[r²SCAN+rVV10] Fr2NaPuAt6 (Fm-3m): depth of the other spin channel's band edge below the valence band maximum = 0.62 eV, absolute difference between majority- and minority-spin CBM energies = 1.63 eV
[r2SCAN meta-GGA] Sr2MgIr4Sn3 (P-4m2): computed Eg (with SOC) = 0.00 eV
[r2SCAN meta-GGA] Zr6ZnGa5 (Immm): Zr 4d partial density of states at the Fermi level per eV per Zr atom = 0.99, Zn 3d partial density of states at the Fermi level per eV per Zn atom = 0.016, Ga 4s partial density of states at the Fermi level per eV per Ga atom = 0.032, Ga 4p partial density of states at the Fermi level per eV per Ga atom = 0.23
[r²SCAN+rVV10 shifted to the HSE06 gap] KCaBeCl5 (C2/c): photon energy at which the direct absorption coefficient reaches 1 μm⁻¹ = 7.25 eV, computed absorption onset energy minus bandgap = 0.15 eV, photon energy at which the direct absorption coefficient reaches 10 μm⁻¹ = 7.53 eV, linear absorption coefficient (direct transitions, 589 nm) = 0.00 per μm, maximum theoretical PV efficiency for a 0.5-micrometer-thick absorber (direct absorption only) = 0.0 %
[r2SCAN meta-GGA] MgAu8Al2 (C2/m) (remark: metallic, and in good metals electrons carry most of the heat): Pugh's ductility index (B/G) = 4.89, vl = 3.32 km/s, transverse sound velocity = 1.33 km/s, Debye-averaged speed of sound = 1.51 km/s, Debye temperature θD = 175 K, κL,min = 0.51 W/(m·K)
[r²SCAN+rVV10] RbOH·3H2O (P2_1/c): effective mass of electrons = 0.50 m_0
[r2SCAN meta-GGA] La2AgAu (Pmn2_1): absorption cross section per particle volume (C_abs/V) for a small sphere immersed in water, 400 to 700 nm = 27 μm²/μm³, absorption cross section per particle volume (C_abs/V) for a small sphere immersed in water, 700 to 1350 nm = 5.2 μm²/μm³
[r2SCAN meta-GGA] K2Li14Pb3O14 (Immm): Pugh's ductility index (B/G) = 1.88, vl = 5.40 km/s, transverse sound velocity = 3.01 km/s, Debye-averaged speed of sound = 3.36 km/s, Debye temperature θD = 447 K, κL,min = 1.3 W/(m·K)
[r²SCAN+rVV10] Ti2TeS6 (C2/m): electron effective mass m* (in-plane) = 0.64 m_0, density-of-states mass of conduction electrons = 1.7 m_0, effective DOS Nc (T = 300 K) = 5.5e+19 cm^-3, spacing of the two lowest CBs = 0.25 eV, effective mass of a hole (m*h) = 0.67 m_0, mh* (∥ layers) = 0.51 m_0
[r2SCAN meta-GGA] Sc3Ni2Ru (P4/mmm): absorption cross section per particle volume (C_abs/V) for a small sphere immersed in water, 400 to 700 nm = 18 μm²/μm³, absorption cross section per particle volume (C_abs/V) for a small sphere immersed in water, 700 to 1350 nm = 7.2 μm²/μm³
[r²SCAN + spin-orbit coupling] Co3Se8 (R-3): m_orb(Co) for M ∥ c = 0.022 μ_B, m_orb(Co) for M ∥ a = 0.019 μ_B
[r2SCAN meta-GGA] Y2FeIrAl4 (Amm2) (remark: metallic, and in good metals electrons carry most of the heat): Pugh's ductility index (B/G) = 1.92, vl = 5.20 km/s, transverse sound velocity = 2.88 km/s, Debye-averaged speed of sound = 3.21 km/s, Debye temperature θD = 360 K, κL,min = 0.86 W/(m·K)